{"compound": "rhenium ditelluride (ReTe2)", "system": "film, in (001) orientation,, approx. thickness 13 Å, Se instead of the outermost Te", "method": "DFT-HSE06", "calculated band gap [eV]": 0.00}
{"compound": "iron (Fe)", "space_group": "P6/mmm", "system": "(10-10)-oriented surface, t_film = 7.8 Å", "method": "DFT-r2SCAN", "calculated band gap [eV]": 0.00, "lab value": "bulk Fe (phase not stated): band gap 0 eV (a metal, no gap)"}
{"compound": "MgCd2Se3", "space_group": "P3m1", "method": "HSE06@PBE", "calculated band gap [eV]": 1.83}
{"compound": "Mg3Y3Pd2Au", "space_group": "P-62m", "system": "(10-10)-oriented surface, t_film = 19.3 Å", "method": "DFT-r2SCAN", "calculated band gap [eV]": 0.00}